Simulation summary

CaAgSb (F-43m, #216) was studied in vdW-DF-cx, where its VRH Poisson's ratio equals 0.296, its longitudinal acoustic velocity (polycrystalline average) equals 4.037 km/s, its v_t (polycrystal) equals 2.172 km/s and its Debye characteristic temperature from elastic data equals 245.4 K. WNiSi2 (Cm) was studied in GGA-PBEsol, where its VRH Poisson's ratio equals 0.341, its longitudinal acoustic velocity (polycrystalline average) equals 5.732 km/s, its v_t (polycrystal) equals 2.814 km/s and its Debye characteristic temperature from elastic data equals 402.8 K. NbWAu2 (Pmmm, #47) was studied in GGA-PBEsol, where its VRH Poisson's ratio equals 0.346, its longitudinal acoustic velocity (polycrystalline average) equals 4.461 km/s, its v_t (polycrystal) equals 2.166 km/s and its Debye characteristic temperature from elastic data equals 285.1 K. MgTi2Ta (Cmmm) was studied in GGA-PBEsol, where its VRH Poisson's ratio equals 0.323, its longitudinal acoustic velocity (polycrystalline average) equals 4.631 km/s, its v_t (polycrystal) equals 2.367 km/s and its Debye characteristic temperature from elastic data equals 301.0 K. caesium aluminium hydride (F-43m, #216) was studied in GGA-PBEsol, where its VRH Poisson's ratio equals 0.235, its longitudinal acoustic velocity (polycrystalline average) equals 2.666 km/s, its v_t (polycrystal) equals 1.570 km/s and its Debye characteristic temperature from elastic data equals 191.5 K. Within GGA-PBEsol, Cr3W5 (Im-3m) is found to have a VRH Poisson's ratio of 0.292, a longitudinal acoustic velocity (polycrystalline average) of 5.627 km/s, a v_t (polycrystal) of 3.051 km/s and a Debye characteristic temperature from elastic data of 419.6 K. copper(I) tetrathiophosphate (P-43m, #215) was studied in BLYP, where its VRH Poisson's ratio equals 0.297, its longitudinal acoustic velocity (polycrystalline average) equals 5.135 km/s, its v_t (polycrystal) equals 2.761 km/s and its Debye characteristic temperature from elastic data equals 342.1 K. Cd2PbO4 (C2/m) was studied in GGA-PBEsol (remark: doubtful: two programs disagree under PBEsol), where its VRH Poisson's ratio equals 0.364, its v_t (polycrystal) equals 1.618 km/s and its Debye characteristic temperature from elastic data equals 223.6 K.